[r2SCAN] Ca4Ti3SnSi4O20 (P-1): magnetic moment = 0.00 μB/atom
[PBEsol, with the gap widened to HSE06's] CsRb₂BP₂ (C2/c): electronic permittivity with the gap widened to HSE06's = 4.1, static permittivity with the gap widened to HSE06's = 9.4
[r2SCAN] BaNd2Mn2O7 (I4/mmm) (remark: 4f moments left out; the magnetic order is undecided): magnetic moment = 0.67 μB/atom
[Meep, on r2SCAN+U with the gap of HSE06] Sr₈V₆O₁₉ (C2): wire-grid extinction ratio at 248 nm = 15.4 dB, wire-grid transmittance at 248 nm = 60 %
[r2SCAN] Mo₂Si (Fddd): magnetic moment = 0.00 μB/atom
[r2SCANh] Ca₂InTaO₆ (P2₁/c): volume = 12.4 Å³/atom
[the free ion's multiplets] NdMo6Se8 (R-3): free f ion's effective moment at 300 K = 3.7 μB
[r2SCAN] tin ditelluride (SnTe₂) (I4̄2d): bulk modulus = 11 GPa
[r2SCAN+rVV10] Sb₂AsS₂ (C2/m): bulk modulus = 34 GPa
[r2SCAN] PbTe₂ (I4/mcm), (213) surface plane: work function = 4.79 eV
[HSE06] In₄SnS₄ (Pa3̄): calculated least direct gap = 2.09 eV
[HSE06] SrLaAl₃O₇ (Cmm2): calculated band gap = 6.10 eV
[r2SCAN+rVV10] Sn₅Te₆ (R3̄m): shear modulus = 13 GPa, Young's modulus = 34 GPa
[phonons alone in r2SCAN, at 300 K] Sc₂Rh₆B (Fm3̄m): mean free path of electrons at 300 K in r2SCAN, with any correction for spin-orbit coupling = 8.8 nm, phonon-limited resistivity at 300 K = 11.80 μΩ cm
[Boltzmann equation in the hybrid HSE06] Y₂O₂(O₂) (C2/m): share of the lattice thermal conductivity that is tunnelling between modes at 300 K by the Boltzmann equation in HSE06 = 1.16 %, ratio of the best direction's lattice thermal conductivity to the worst's at 300 K by the Boltzmann equation in HSE06 = 1.18, lattice thermal conductivity in HSE06 at 300 K in the worst direction = 15.1 W/(m K), mean width of the phonons, as a share of their frequency, at 300 K by the Boltzmann equation in HSE06 = 1.23 %, mean lattice thermal conductivity at 300 K by the Boltzmann equation in HSE06 = 16.93 W/(m K)
[HSE06] MgZrN2 (I41/amd): calculated band gap = 1.59 eV
[r2SCAN+rVV10] changchengite (BiIrS): density = 12.30 g/cm³, energy above competing phases = -44 meV/atom, cohesive energy = 4.77 eV/atom [expt.: density = 12.41 g/cm³ (pyrite type, 298 K, ordered, X-ray density)]
[r2SCAN] YBi₃O₆ (Ia3̄): formation energy = -1.85 eV/atom
[r2SCAN+U] Li₄Fe₂Si₃O₁₀ (C2/c): formation energy = -2.57 eV/atom
[HSE06] La4AuTe3 (Cmmm): free path beyond which half of the heat is carried at 300 K by the Boltzmann equation in HSE06 = 29.3 nm, share of the heat-carrying phonons' scattering that is by four-phonon collisions at 300 K by the Boltzmann equation in HSE06 = 14.3 %
[r2SCAN+rVV10] DyAsTe (Pnma), (102) surface plane (remark: may be polar): surface energy = 0.92 J/m2
[r2SCAN] Hf₂Zr₂O (P3̄m1): volume = 18.7 Å³/atom
[r2SCAN with spin-orbit coupling] TaRhGe (Pnma): inversion energy by r2SCAN (negative if inverted) = -1.86 eV
[HSE06] Na₄Sn₅O₁₂ (P1̄): calculated least direct gap = 3.26 eV, density = 4.94 g/cm³, energy above competing phases = 69 meV/atom